{"formula": "hydroxylated monoclinic HfO2(001) surface (7.6 bridging OH/nm²)", "case": "surface Hf atom (bonded to 8 O; 4.2 Å below the adsorbate-free surface's top heavy atom) beside reacted F2 (split into 2 × F (on Hf)), 0.95 nm⁻² coverage", "xc": "r²SCAN ΔSCF on r²SCAN+rVV10 geometries", "remark": "its lab check passed, but had no case like this; its calibration, in a metal, may not carry over; other products may be lower; less sure for a transition metal in a compound", "binding energy Eb of the hafnium 4f7/2 level with respect to the vacuum level of the surface without adsorbates (calibrated to one measured line) [eV]": 21.63}